When FeKO₄Pt [Pmmn, #59] is calculated with r2SCAN+U (remark: without scattering by spins), the lattice thermal conductivity along a at 300 K by the Boltzmann equation in r2SCAN+U is 13.93 W/(m K), the lattice thermal conductivity along b at 300 K by the Boltzmann equation in r2SCAN+U is 2.40 W/(m K), the lattice thermal conductivity along c at 300 K by the Boltzmann equation in r2SCAN+U is 8.54 W/(m K), the lattice thermal conductivity in its best direction at 300 K by the Boltzmann equation in r2SCAN+U is 13.93 W/(m K) and the mean lattice thermal conductivity with one isotope of each element at 300 K by the Boltzmann equation in r2SCAN+U is 8.41 W/(m K).
We ran r2SCAN+U on gamma-CoV2O6 [P-1] (remark: without scattering by spins) and found that its lattice thermal conductivity along a at 300 K by the Boltzmann equation in r2SCAN+U is 4.81 W/(m K), its lattice thermal conductivity along b at 300 K by the Boltzmann equation in r2SCAN+U is 4.60 W/(m K), its lattice thermal conductivity along c at 300 K by the Boltzmann equation in r2SCAN+U is 4.77 W/(m K), its lattice thermal conductivity in its best direction at 300 K by the Boltzmann equation in r2SCAN+U is 5.52 W/(m K) and its mean lattice thermal conductivity with one isotope of each element at 300 K by the Boltzmann equation in r2SCAN+U is 4.68 W/(m K).
We ran r2SCAN+U on Cu₂NiO₂ [C2/c, #15] (remark: without scattering by spins) and found that its lattice thermal conductivity along a at 300 K by the Boltzmann equation in r2SCAN+U is 4.56 W/(m K), its lattice thermal conductivity along b at 300 K by the Boltzmann equation in r2SCAN+U is 3.23 W/(m K), its lattice thermal conductivity along c at 300 K by the Boltzmann equation in r2SCAN+U is 6.73 W/(m K), its lattice thermal conductivity in its best direction at 300 K by the Boltzmann equation in r2SCAN+U is 8.73 W/(m K) and its mean lattice thermal conductivity with one isotope of each element at 300 K by the Boltzmann equation in r2SCAN+U is 5.57 W/(m K).
When CuNaO₂ [P2₁/c, #14] is calculated with r2SCAN+U, the lattice thermal conductivity along a at 300 K by the Boltzmann equation in r2SCAN+U is 6.20 W/(m K), the lattice thermal conductivity along b at 300 K by the Boltzmann equation in r2SCAN+U is 5.95 W/(m K), the lattice thermal conductivity along c at 300 K by the Boltzmann equation in r2SCAN+U is 8.63 W/(m K), the lattice thermal conductivity in its best direction at 300 K by the Boltzmann equation in r2SCAN+U is 9.32 W/(m K), the free path beyond which half of the heat is carried at 300 K by the Boltzmann equation in r2SCAN+U is 28.9 nm and the mean lattice thermal conductivity with one isotope of each element at 300 K by the Boltzmann equation in r2SCAN+U is 6.70 W/(m K).
We ran r2SCAN+U on CrHfO₆Sb [P2₁/c, #14] (remark: without scattering by spins) and found that its lattice thermal conductivity along a at 300 K by the Boltzmann equation in r2SCAN+U is 9.24 W/(m K), its lattice thermal conductivity along b at 300 K by the Boltzmann equation in r2SCAN+U is 9.79 W/(m K), its lattice thermal conductivity along c at 300 K by the Boltzmann equation in r2SCAN+U is 10.55 W/(m K), its lattice thermal conductivity in its best direction at 300 K by the Boltzmann equation in r2SCAN+U is 10.60 W/(m K) and its mean lattice thermal conductivity with one isotope of each element at 300 K by the Boltzmann equation in r2SCAN+U is 9.90 W/(m K).
When CaF₅Fe [P2₁/c, #14] is calculated with r2SCAN+U (remark: without scattering by spins), the lattice thermal conductivity along a at 300 K by the Boltzmann equation in r2SCAN+U is 1.62 W/(m K), the lattice thermal conductivity along b at 300 K by the Boltzmann equation in r2SCAN+U is 1.86 W/(m K), the lattice thermal conductivity along c at 300 K by the Boltzmann equation in r2SCAN+U is 1.89 W/(m K), the lattice thermal conductivity in its best direction at 300 K by the Boltzmann equation in r2SCAN+U is 1.92 W/(m K) and the mean lattice thermal conductivity with one isotope of each element at 300 K by the Boltzmann equation in r2SCAN+U is 1.80 W/(m K).
When Cu₁₁O₂₆V₆ [P-1, #2] is calculated with r2SCAN+U (remark: without scattering by spins), the lattice thermal conductivity along a at 300 K by the Boltzmann equation in r2SCAN+U is 1.94 W/(m K), the lattice thermal conductivity along b at 300 K by the Boltzmann equation in r2SCAN+U is 1.58 W/(m K), the lattice thermal conductivity along c at 300 K by the Boltzmann equation in r2SCAN+U is 2.39 W/(m K), the lattice thermal conductivity in its best direction at 300 K by the Boltzmann equation in r2SCAN+U is 2.44 W/(m K) and the mean lattice thermal conductivity with one isotope of each element at 300 K by the Boltzmann equation in r2SCAN+U is 1.94 W/(m K).
When Cu₅MgO₈ [I-4m2, #119] is calculated with r2SCAN+U (remark: without scattering by spins), the lattice thermal conductivity along a at 300 K by the Boltzmann equation in r2SCAN+U is 14.44 W/(m K), the lattice thermal conductivity along b at 300 K by the Boltzmann equation in r2SCAN+U is 14.44 W/(m K), the lattice thermal conductivity along c at 300 K by the Boltzmann equation in r2SCAN+U is 12.15 W/(m K), the lattice thermal conductivity in its best direction at 300 K by the Boltzmann equation in r2SCAN+U is 14.44 W/(m K) and the mean lattice thermal conductivity with one isotope of each element at 300 K by the Boltzmann equation in r2SCAN+U is 13.81 W/(m K).
We ran r2SCAN+U on AgFeO₇V₂ [P-1, #2] (remark: without scattering by spins) and found that its lattice thermal conductivity along a at 300 K by the Boltzmann equation in r2SCAN+U is 1.67 W/(m K), its lattice thermal conductivity along b at 300 K by the Boltzmann equation in r2SCAN+U is 1.70 W/(m K), its lattice thermal conductivity along c at 300 K by the Boltzmann equation in r2SCAN+U is 1.68 W/(m K), its lattice thermal conductivity in its best direction at 300 K by the Boltzmann equation in r2SCAN+U is 1.77 W/(m K) and its mean lattice thermal conductivity with one isotope of each element at 300 K by the Boltzmann equation in r2SCAN+U is 1.70 W/(m K).
When CaCuO₆Pt₂ [C2/m, #12] is calculated with r2SCAN+U (remark: without scattering by spins), the lattice thermal conductivity along a at 300 K by the Boltzmann equation in r2SCAN+U is 9.40 W/(m K), the lattice thermal conductivity along b at 300 K by the Boltzmann equation in r2SCAN+U is 17.55 W/(m K), the lattice thermal conductivity along c at 300 K by the Boltzmann equation in r2SCAN+U is 40.32 W/(m K), the lattice thermal conductivity in its best direction at 300 K by the Boltzmann equation in r2SCAN+U is 40.36 W/(m K) and the mean lattice thermal conductivity with one isotope of each element at 300 K by the Boltzmann equation in r2SCAN+U is 22.88 W/(m K).
When CuHg₃O₄ [C2/c, #15] is calculated with r2SCAN+U (remark: without scattering by spins), the lattice thermal conductivity along a at 300 K by the Boltzmann equation in r2SCAN+U is 2.10 W/(m K), the lattice thermal conductivity along b at 300 K by the Boltzmann equation in r2SCAN+U is 1.68 W/(m K), the lattice thermal conductivity along c at 300 K by the Boltzmann equation in r2SCAN+U is 4.30 W/(m K), the lattice thermal conductivity in its best direction at 300 K by the Boltzmann equation in r2SCAN+U is 4.37 W/(m K) and the mean lattice thermal conductivity with one isotope of each element at 300 K by the Boltzmann equation in r2SCAN+U is 2.71 W/(m K).
When Mg₂O₃V [Fddd, #70] is calculated with r2SCAN+U (remark: without scattering by spins), the lattice thermal conductivity along a at 300 K by the Boltzmann equation in r2SCAN+U is 26.74 W/(m K), the lattice thermal conductivity along b at 300 K by the Boltzmann equation in r2SCAN+U is 24.77 W/(m K), the lattice thermal conductivity along c at 300 K by the Boltzmann equation in r2SCAN+U is 20.24 W/(m K), the lattice thermal conductivity in its best direction at 300 K by the Boltzmann equation in r2SCAN+U is 26.74 W/(m K) and the mean lattice thermal conductivity with one isotope of each element at 300 K by the Boltzmann equation in r2SCAN+U is 24.56 W/(m K).
When B₆FeO₁₈Sr₆Y [R-3, #148] is calculated with r2SCAN+U (remark: without scattering by spins), the lattice thermal conductivity along a at 300 K by the Boltzmann equation in r2SCAN+U is 1.85 W/(m K), the lattice thermal conductivity along b at 300 K by the Boltzmann equation in r2SCAN+U is 1.85 W/(m K), the lattice thermal conductivity along c at 300 K by the Boltzmann equation in r2SCAN+U is 2.12 W/(m K), the lattice thermal conductivity in its best direction at 300 K by the Boltzmann equation in r2SCAN+U is 2.12 W/(m K) and the mean lattice thermal conductivity with one isotope of each element at 300 K by the Boltzmann equation in r2SCAN+U is 1.95 W/(m K).